Calculated properties

Formula & Space group & System & Theory & Mean outward shift of the defect site's first shell of neighbours [Å] & Largest shift of a host atom [Å] \\
\hline
NaLiNb$_{2}$O$_{6}$ & R3 & neutral Li$_{\mathrm{Na}}$, 40-atom supercell & PBEsol & -0.080 & 0.134 \\
HfTi2VO8 & Cmm2 & neutral O vacancy (site 4 of 4), 24-atom cell & r2SCAN & 0.341 & 0.406 \\
Hf$_{2}$GeSiO$_{8}$ & I$\bar{4}$ & neutral Si$_{\mathrm{Hf}}$ (site 1 of 2), 24-atom supercell & PBEsol & -0.069 & 0.285 \\
CuNiSe2 & P3m1 & neutral Ni vacancy (next to 3 Ni and 3 Se), 36-atom cell & r2SCAN & 0.082 & 0.193 \\
CsNaH$_{2}$O$_{2}$ & Pm & neutral v$_{\mathrm{O}}$ (6-fold site), 48-atom supercell & PBE & -1.169 & 1.179 \\
InGa$_{3}$Se$_{4}$ & P3m1 & neutral v$_{\mathrm{Ga}}$ (site 1 of 3), 32-atom supercell & PBE+D3(BJ) & -0.447 & 0.809 \\
orthorhombic OsB2 & Pmmn & neutral Os vacancy, 24-atom cell & r2SCAN & -0.079 & 0.127 \\
In2NP & P3m1 & neutral N vacancy, 36-atom cell & PBEsol & -0.005 & 0.650 \\
Sc$_{3}$GaAlN$_{5}$ & Cm & neutral v$_{\mathrm{Sc}}$ (site 2 of 3), 30-atom supercell & r2SCAN & 0.124 & 0.165 \\
HfTi$_{2}$N$_{3}$ & P$\bar{3}$m1 & neutral Ti$_{\mathrm{Hf}}$, 24-atom supercell & PBE & -0.025 & 0.048 \\
Sn$_{4}$GeSeTe$_{4}$ & Cm & neutral Se$_{\mathrm{Sn}}$ (site 3 of 4), 30-atom supercell & PBEsol & 0.010 & 0.148 \\
HfZrN$_{2}$ & P4/nmm & neutral Zr$_{\mathrm{Hf}}$, 32-atom supercell & PBEsol & 0.032 & 0.038 \\
In$_{2}$GaAl$_{3}$N$_{6}$ & P3m1 & neutral In$_{\mathrm{Al}}$ (site 2 of 3), 36-atom supercell & PBE & 0.207 & 0.233 \\
Ge$_{3}$Si$_{3}$N$_{8}$ & R$\bar{3}$m & neutral v$_{\mathrm{Ge}}$ (6-fold site), 28-atom supercell & PBEsol & 0.066 & 0.067 \\
InGaSb$_{2}$ & Cm & neutral v$_{\mathrm{In}}$ (10-fold site), 32-atom supercell & PBEsol & -0.107 & 0.368 \\
Al$_{4}$PAs$_{3}$ & Pmm2 & neutral As$_{\mathrm{Al}}$ (next to 4 As), 32-atom supercell & PBE & 0.139 & 0.144 \\
Hf$_{2}$TiCN$_{2}$ & P3m1 & neutral v$_{\mathrm{N}}$ (site 4 of 4), 36-atom supercell & PBE & 0.043 & 0.051 \\
CoCu$_{2}$Al & R$\bar{3}$m & neutral v$_{\mathrm{Al}}$, 36-atom supercell & PBEsol & -0.029 & 0.061 \\
ZrW$_{2}$ & I4$_{1}$/amd & neutral v$_{\mathrm{W}}$, 24-atom supercell at -2.4% (001) epitaxial strain & PBE & -0.079 & 0.104 \\
WMoO$_{6}$ & Pm & neutral v$_{\mathrm{Mo}}$, 32-atom supercell & rev-vdW-DF2 & -0.304 & 1.494 \\
HfTiSi$_{4}$ & Amm2 & neutral v$_{\mathrm{Si}}$ (site 2 of 4), 30-atom supercell & PBEsol & -0.042 & 0.256 \\
Be$_{12}$Ti & C2/m & neutral v$_{\mathrm{Be}}$ (12-fold site), 26-atom supercell & PBEsol & 0.011 & 0.120 \\
beta-zirconium monosilicide & - & neutral v$_{\mathrm{Zr}}$, 24-atom supercell & PBE & -0.055 & 0.090 \\
Mg$_{4}$SnSiO$_{8}$ & F$\bar{4}$3m & neutral Si$_{\mathrm{Mg}}$, 28-atom supercell & r2SCAN & -0.035 & 0.243 \\